Q: What does transition-state theory on optB88-vdW//r2SCAN+rVV10 give for the reaction HfI4 → HfI3* + I* on amorphous Ta2O5 with 4.7 OH per nm² (1.27 nm² cell, gas at 10 Pa) (remark: r2SCAN+rVV10 missed its lab check on sticking probabilities; a lower path may exist; includes a surface proton's move; one patch of a glass that a learned potential made; the product can fall back, so it assumes a further step that takes 1 s; the saddle covers only part of the step; the slab has a lower form; with estimated vibrations)?
A: The log10(r_net / s⁻¹) per site at 150 °C, competing reactions neglected is -6.9, the log10(r_net / s⁻¹) per site at 250 °C, competing reactions neglected is -5.9, the log10(r_net / s⁻¹) per site at 350 °C, competing reactions neglected is -5.2 and the log10(r_net / s⁻¹) per site at 450 °C, competing reactions neglected is -4.7.

Task: estimate the r2SCAN+rVV10 + harmonic transition-state theory on rescaled rev-vdW-DF2 geometries and vibrations result for penetration of atomic boron into the aluminum-terminated (110) surface of Al3Ta (1.4 B atoms/nm², from its most stable site up to 2.15 Å deep to that 2.15 to 5 Å deep) (remark: not checked against measurements).
Answer: log10 k (k in s⁻¹) at 200 °C -17.2, log10 k (k in s⁻¹) at 300 °C -11.9 and log10 k (k in s⁻¹) at 400 °C -8.2